Pca2₁ ZrO2 with 6.25% Cr on cation sites, compensated by vacancies on 1.56% of O sites, 0 GPa, one Zr30Cr2O63 quasirandom supercell, spatially uniform +P to −P switching, cross-plane oxygen motion through Pbcm
functional: r2SCAN+rVV10
remark: not checked against measurements
barrier height for polarization switching: 167.3 meV per formula unit
energy difference between the reversed and initial states at fixed dopant positions: 30.7 meV per formula unit
spontaneous polarisation along c, taken as half the switched charge: 73.1 μC/cm2

polar orthorhombic (Pca21) ZrO2 with Ca on 3.12% of the cation sites and Ta on 6.25% of the cation sites, stress-free, one quasi-random Zr29Ta2CaO64 cell, uniform polarization reversal with the polar and spacer layers swapping roles
functional: r2SCAN
remark: not checked against measurements; the band's highest image may be no saddle; another path to the same state is lower
barrier height for polarization switching: 69.0 meV per formula unit

polar orthorhombic ZrO2 (space group 29) with a cation-site Ti fraction of 25%, all stresses relaxed to zero, one SQS model Zr24Ti8O64, homogeneous (not domain-wall) switching with polar and spacer layers swapped
functional: r2SCAN
remark: not checked against measurements
barrier height for polarization switching: 2.2 meV per formula unit
energy difference between the reversed and initial states at fixed dopant positions: -15.5 meV per formula unit
spontaneous polarisation along c, taken as half the switched charge: 27.6 μC/cm2

Pca2₁ Hf0.5Zr0.5O2 with 3.12% Zn on cation sites, compensated by vacancies on 1.56% of O sites, 0 GPa, one Zr16Hf15ZnO63 quasirandom supercell, spatially uniform +P to −P switching, cross-plane oxygen motion through Pbcm
functional: r2SCAN+rVV10
remark: not checked against measurements
barrier height for polarization switching: 141.3 meV per formula unit
energy difference between the reversed and initial states at fixed dopant positions: 0.9 meV per formula unit
spontaneous polarisation along c, taken as half the switched charge: 66.6 μC/cm2